Simulation summary

[r²SCAN + T-matrix and Boltzmann transport] zinc-blende AlAs in F-43m, vacancy on As's site, charge +1, no free-carrier scattering, 1e20 defects/cm³ (remark: this method missed its lab check on dopants that give free carriers; the defect's scattering is probably a little low; a lower structure may have been missed; this charge state may not be the stable one; rough, as an atom is too loosely held to be harmonic): suppression of the phonon thermal conductivity at 300 K = 79 %, added lattice thermal resistivity Δ(1/κ_L) at 300 K = 37 m K/kW
[optB88-vdW//rev-vdW-DF2] elementary step CH3F* + * → CH3* + F* on θ-CuAl2(001) with Al termination (remark: the same calculation in rev-vdW-DF2 missed its lab check; a structure isn't fully relaxed): transition-state energy relative to the adsorbed reactant = 0.33 eV, transition-state level on the energy profile, with the gas-phase reactant as zero = 0.05 eV